Calculated properties

compound; symmetry; case; functional; remark; result
Ni3Al; Pm-3m; L12 structure, in tension along [111], other stresses relaxed; r²SCAN; past the first instability in PBEsol; true tensile stress at 27.5% strain 34.4 GPa
copper (Cu); Fm3̄m; ordered alloy formed by replacing 1 out of every 16 Cu atoms with Ca, neutral Cu₁₅Ca cell of space group Im-3m, uniaxial tension along [110], other stress components relaxed; r²SCAN; -; "true tensile stress at 7.5% strain 2.99 GPa; true tensile stress at 10% strain 2.21 GPa"
germanium telluride (GeTe); R3m; polar rhombohedral phase, uniaxial tensile stress along [101̄1̄], lateral stresses relaxed; GGA-PBEsol; -; "true tensile stress at 1% strain 0.68 GPa; true tensile stress at 2.5% strain 1.54 GPa; true tensile stress at 5% strain 2.56 GPa; true tensile stress at 7.5% strain 3.15 GPa; true tensile stress at 10% strain 3.42 GPa; true tensile stress at 12.5% strain 3.44 GPa"
niobium trialuminide (NbAl₃); I4/mmm; D0₂₂, uniaxial deformation normal to (001) with the transverse lattice clamped; GGA-PBEsol; -; "true tensile stress at 1.2% strain 3.30 GPa; true tensile stress at 3% strain 7.86 GPa; true tensile stress at 6% strain 14.4 GPa; true tensile stress at 9% strain 19.8 GPa; true tensile stress at 12% strain 24.0 GPa; true tensile stress at 15% strain 27.1 GPa"
TiN; Fm-3m; in tension along [221], other stresses relaxed; r²SCAN; past the first instability in r2SCAN; true tensile stress at 12.5% strain 45.5 GPa
tungsten carbide (WC); P6̄m2; isostructural with WC, tensile axis [21̄1̄0], superposed isotropic pressure held at 8 GPa, remaining stresses relaxed, stress and strain with respect to the hydrostatically compressed crystal; GGA-PBEsol; -; "true tensile stress at 15% strain 61.4 GPa; true tensile stress at 17.5% strain 65.8 GPa; true tensile stress at 20% strain 68.6 GPa; true tensile stress at 22.5% strain 69.2 GPa; true tensile stress at 25% strain 69.0 GPa; true tensile stress at 27.5% strain 64.4 GPa"
nickel trialuminide (NiAl₃); Pnma; cementite-type structure, axes c < a < b, in tension along [010], other stresses relaxed; r²SCAN; -; "true tensile stress at 1% strain 1.64 GPa; true tensile stress at 2.5% strain 4.15 GPa; true tensile stress at 5% strain 8.02 GPa; true tensile stress at 7.5% strain 9.87 GPa; true tensile stress at 10% strain 11.8 GPa"
gallium nitride (GaN); P6₃mc; ordered alloy formed by replacing 1 out of every 8 Ga atoms with Al, wurtzite-type, uncharged Ga₇AlN₈ cell in space group P3m1, [0001] tensile loading with all other stresses relaxed to zero; GGA-PBEsol; -; "true tensile stress at 14% strain 34.5 GPa; true tensile stress at 14.6% strain 34.4 GPa; true tensile stress at 15% strain 34.0 GPa; true tensile stress at 15.6% strain 33.6 GPa; true tensile stress at 16.2% strain 32.6 GPa; true tensile stress at 17.5% strain 26.7 GPa"
boron arsenide (BAs); F4̄3m; under uniaxial strain perpendicular to (110), in-plane lattice parameters fixed; r²SCAN; -; "true tensile stress at 1.2% strain 3.85 GPa; true tensile stress at 3% strain 9.03 GPa; true tensile stress at 6% strain 16.4 GPa; true tensile stress at 9% strain 22.1 GPa; true tensile stress at 12% strain 26.5 GPa; true tensile stress at 15% strain 29.7 GPa"
cobalt (Co); P6₃/mmc; tensile loading in the [101̄1] direction, uniaxial stress state; GGA-PBEsol; -; "true tensile stress at 1% strain 2.90 GPa; true tensile stress at 2.5% strain 7.12 GPa; true tensile stress at 5% strain 13.5 GPa; true tensile stress at 6.2% strain 16.2 GPa; true tensile stress at 7.5% strain 17.7 GPa; true tensile stress at 8.1% strain 17.6 GPa"
ceria (CeO₂); Fm3̄m; fluorite structure, uniaxial tension along [100], all other stress components relaxed; RPBE; -; "true tensile stress at 1% strain 2.74 GPa; true tensile stress at 2.5% strain 6.75 GPa; true tensile stress at 5% strain 13.2 GPa"
rhodium silicide (RhSi); P2₁3; B20 structure, tensile strain along [100] with all other stress components zero; GGA-PBEsol; -; "true tensile stress at 1% strain 2.20 GPa; true tensile stress at 2.5% strain 5.04 GPa; true tensile stress at 5% strain 8.08 GPa; true tensile stress at 6.2% strain 8.56 GPa; true tensile stress at 7.5% strain 8.39 GPa"
CaO; Fm-3m; in tension along [111], other stresses relaxed; GGA-PBEsol; -; "true tensile stress at 1% strain 1.92 GPa; true tensile stress at 2.5% strain 4.88 GPa; true tensile stress at 5% strain 9.92 GPa; true tensile stress at 7.5% strain 15.0 GPa; true tensile stress at 10% strain 20.1 GPa; true tensile stress at 12.5% strain 25.0 GPa"
zirconium nitride (ZrN); Fm3̄m; tensile loading in the [111] direction, uniaxial stress state; r²SCAN; past the first instability in r2SCAN; true tensile stress at 50% strain 89.5 GPa
silica (SiO₂); P4₁2₁2; low cristobalite, [001] uniaxial tensile loading, transverse and shear stresses relaxed; GGA-PBEsol; -; "true tensile stress at 1% strain 0.40 GPa; true tensile stress at 2.5% strain 1.02 GPa"
Ru; P63/mmc; ordered alloy with Pt on 1 of 16 Ru sites, neutral Ru15Pt cell of symmetry P-6m2, in tension along [0001], other stresses relaxed; GGA-PBEsol; -; "true tensile stress at 10% strain 40.7 GPa; true tensile stress at 12.5% strain 41.1 GPa; true tensile stress at 15% strain 40.5 GPa; true tensile stress at 17.5% strain 39.5 GPa"